When acetic acid adsorbed on bare hexagonal La2O3(0001) (coverage 0.83 per nm², reacted: split into C2H3O2 (on La) and H (on O), 1 O-H bond opened) is calculated with HSE06-D3//r2SCAN+rVV10 (remark: other products may be lower), the reactive adsorption energy from the gas (negative if exothermic) is -1.93 eV. When ClF₃ on amorphous InGaZnO₄ with 6.9 OH/nm² (coverage 0.86 per nm², reacted: split into OF2Cl (with O from the surface, on In) and F (on In), 1 Cl-F bond opened) is calculated with RPBE-D3//r2SCAN+rVV10 (remark: not checked against measurements; one small patch, and a learned potential made the glass; the surface is metastable, as it has a lower form; other products may be lower), the reactive adsorption energy from the gas (negative if exothermic) is -2.06 eV. We ran RPBE on F₂ on the bare TiN(100) surface (coverage 0.86 per nm², reacted: split into 2 × F (on Ti), 1 F-F bond opened) (remark: the same calculation in r2SCAN+rVV10 missed its lab check) and found that its reactive adsorption energy from the gas (negative if exothermic) is -8.14 eV. We ran rev-vdW-DF2//r2SCAN+rVV10 on AlMe3 adsorbed on GaN(0001), with OH on three in four of the top Ga atoms and H2O on the rest (coverage 0.95 per nm², reacted: split into AlCH3 (on O) and C2H6 (unbound), 2 Al-C bonds opened and 1 C-C bond formed) (remark: not checked against measurements; electrons probably enter the slab's conduction band, so it's sensitive to the cell and method; the slab has an unscreened polarization field; counts from the monomer, though the vapour can be largely dimers; the surface is metastable, as it has a lower form; other products may be lower) and found that its reactive adsorption energy from the gas (negative if exothermic) is -1.75 eV. We ran HSE06-D3//r2SCAN+rVV10 on adsorbed GaCl₃ on the Si₀.₅Ge₀.₅(100)-2×1 surface with singly H-terminated dimers (one H per dimer atom) (coverage 0.82 per nm², reacted: its Ga on 1 Ge, 1 of its Cl on 1 Si, inserted into a surface bond, and in the surface 1 Ge-Si bond opened) (remark: not checked against measurements; one random arrangement of the alloy; counts from the monomer, though the vapour can be largely dimers; other products may be lower) and found that its reactive adsorption energy from the gas (negative if exothermic) is -1.07 eV. When MeCHO adsorbed on amorphous Al2O3 with 7.2 OH per nm² (coverage 0.90 per nm², reacted: 1 of its C on 1 O, its O on 2 Al, H2O came loose from the slab, and in the surface 2 Al-O and 1 O-H bonds opened and 1 O-H bond formed) is calculated with HSE06-D3//r2SCAN+rVV10 (remark: not checked against measurements; one small patch, and a learned potential made the glass; the surface is metastable, as it has a lower form; other products may be lower), the reactive adsorption energy from the gas (negative if exothermic) is -1.19 eV. When SiH2Cl2 adsorbed on fluorinated rutile TiO2(110), with 5.2 terminal F and 5.2 bridging F per nm² (coverage 0.87 per nm², reacted: split into SiHF2Cl (with F2 from the surface, unbound) and HCl (unbound), 1 Si-H and 1 Si-Cl bonds opened and 1 Cl-H bond formed) is calculated with RPBE-D3//r2SCAN+rVV10 (remark: not checked against measurements; electrons probably enter the slab's conduction band, so it's sensitive to the cell and method; depends on the slab's thickness; the surface is metastable, as it has a lower form; other products may be lower), the reactive adsorption energy from the gas (negative if exothermic) is -1.87 eV. We ran rev-vdW-DF2//r2SCAN+rVV10 on hexafluorobutadiene adsorbed on bare monoclinic HfO2(-111) (coverage 0.76 per nm², reacted: split into C4F5 (on Hf and O) and F (on Hf), 1 C-F bond opened) (remark: not checked against measurements; other products may be lower) and found that its reactive adsorption energy from the gas (negative if exothermic) is -2.55 eV. When HF adsorbed on hydroxylated monoclinic ZrO2(001), with 7.5 bridging OH per nm² (coverage 0.93 per nm², reacted: split into F (on Zr) and H (on O), 1 F-H bond opened) is calculated with ωB97M-V//r2SCAN+rVV10 (remark: not checked against measurements; other products may be lower), the reactive adsorption energy from the gas (negative if exothermic) is -1.57 eV. When Co(CO)₃(NO) adsorbed on the Ir(111)(2×2)-O surface with O in fcc hollows at 1/4 ML (coverage 0.98 per nm², reacted: split into CoC2NO3 (on Ir) and CO (on Ir and O), 1 Co-C bond opened and 1 Co-O bond formed) is calculated with vdW-DF2 (remark: not checked against measurements; other products may be lower), the reactive adsorption energy from the gas (negative if exothermic) is -1.60 eV. We ran r2SCAN+rVV10 on F2 adsorbed on Si(100)-(2×1), with one H on each dimer atom (coverage 0.85 per nm², reacted: split into 2 × F (on Si), 1 F-F bond opened) (remark: not checked against measurements) and found that its reactive adsorption energy from the gas (negative if exothermic) is -8.24 eV. When F₂ on β-Si₃N₄(0001) with surface coverages of 6.0 OH/nm² and 6.0 NH/nm² (coverage 0.67 per nm², reacted: split into HF (with H from the surface, unbound) and F (on N), 1 F-F bond opened) is calculated with r2SCAN+rVV10 (remark: not checked against measurements; the surface is metastable, as it has a lower form; other products may be lower), the reactive adsorption energy from the gas (negative if exothermic) is -2.52 eV. We ran rev-vdW-DF2 on adsorbed Br₂ on bare Ru(0001) (coverage 0.99 per nm², reacted: split into 2 × Br (on Ru), 1 Br-Br bond opened) (remark: the same calculation in r2SCAN+rVV10 missed its lab check) and found that its reactive adsorption energy from the gas (negative if exothermic) is -5.06 eV. We ran HSE06-D3//r2SCAN+rVV10 on atomic O adsorbed on hydroxylated rutile SnO2(110), with 4.7 terminal OH and 4.7 bridging OH per nm² (coverage 0.78 per nm², reacted: O2H (with OH from the surface, on Sn)) (remark: not checked against measurements; depends on the slab's thickness; other products may be lower) and found that its reactive adsorption energy from the gas (negative if exothermic) is -1.79 eV. When SiMe3(OMe) adsorbed on bare α-MoO3(010) (coverage 0.77 per nm², reacted: its Si on 1 O, rearranged, and in the adsorbate 1 Si-C bond opened and 1 C-O bond formed) is calculated with rev-vdW-DF2//r2SCAN+rVV10 (remark: not checked against measurements; electrons probably enter the slab's conduction band, so it's sensitive to the cell and method; other products may be lower), the reactive adsorption energy from the gas (negative if exothermic) is -1.02 eV. When adsorbed W(CO)₆ on bare Rh(111) (coverage 1.01 per nm², reacted: split into WC4O4 (on Rh) and 2 × CO (on Rh), 2 W-C bonds opened) is calculated with r2SCAN+rVV10 (remark: this method missed its lab check; other products may be lower), the reactive adsorption energy from the gas (negative if exothermic) is -4.57 eV. We ran rev-vdW-DF2 on CF₃COOH on Co(0001)-(1×1)-H with H in fcc hollow sites (coverage 1.19 per nm², reacted: C2H2O2F3 (with H from the surface, on Co)) (remark: not checked against measurements; other products may be lower) and found that its reactive adsorption energy from the gas (negative if exothermic) is -0.29 eV. We ran rev-vdW-DF2 on adsorbed InCl₃ on bare W(110) (coverage 0.88 per nm², reacted: split into In (on W) and 3 × Cl (on W), 3 In-Cl bonds opened) (remark: the same calculation in r2SCAN+rVV10 missed its lab check; counts from the monomer, though the vapour can be largely dimers) and found that its reactive adsorption energy from the gas (negative if exothermic) is -5.69 eV. When tBuCOOH adsorbed on amorphous SiO2 with 4.1 Si-CH3 per nm² (coverage 0.69 per nm², reacted: C6H13O2 (with CH3 from the surface, on Si)) is calculated with ωB97M-V//r2SCAN+rVV10 (remark: not checked against measurements; one small patch, and a learned potential made the glass; other products may be lower), the reactive adsorption energy from the gas (negative if exothermic) is -1.20 eV. When adsorbed Cl₂ on bare Ti(0001) (coverage 0.84 per nm², reacted: split into 2 × Cl (on Ti), 1 Cl-Cl bond opened) is calculated with RPBE (remark: the same calculation in r2SCAN+rVV10 missed its lab check; the slab's magnetism is unchecked), the reactive adsorption energy from the gas (negative if exothermic) is -6.57 eV. When SiMe2(NMe2)2 adsorbed on bare θ-TaN(0001), ending in Ta (coverage 1.12 per nm², reacted: split into SiC4H12N (on Ta) and C2H6N (on Ta), 1 Si-N bond opened) is calculated with vdW-DF2 (remark: the same calculation in r2SCAN+rVV10 missed its lab check; the surface is metastable, as it has a lower form; other products may be lower), the reactive adsorption energy from the gas (negative if exothermic) is -1.80 eV. We ran ωB97M-V//r2SCAN+rVV10 on hexafluoroacetylacetone (enol) adsorbed on bare AlN(10-10) (coverage 1.08 per nm², reacted: split into C5H2O2F5 (on Al and N) and F (on Al), 1 O-H and 1 C-F bonds opened and 1 O-H bond formed) (remark: not checked against measurements; other products may be lower) and found that its reactive adsorption energy from the gas (negative if exothermic) is -5.72 eV. We ran rev-vdW-DF2 on MoCl₅ on an initially clean (010) face of NiSi, orthorhombic Pnma cell, shortest axis b (coverage 0.89 per nm², reacted: split into MoCl4 (on Ni and Si) and Cl (on Si), 1 Mo-Cl bond opened) (remark: not checked against measurements; the thin slab distorts; the surface is metastable, as it has a lower form; other products may be lower) and found that its reactive adsorption energy from the gas (negative if exothermic) is -4.13 eV. We ran r2SCAN+rVV10 on CF₂ adsorbed on fluorinated bixbyite Y₂O₃(111) with 3.1 bridging F per nm² (coverage 0.52 per nm², reacted: split into CF (on O and Y) and F (on Y), 1 C-F bond opened) (remark: not checked against measurements; other products may be lower) and found that its reactive adsorption energy from the gas (negative if exothermic) is -3.30 eV.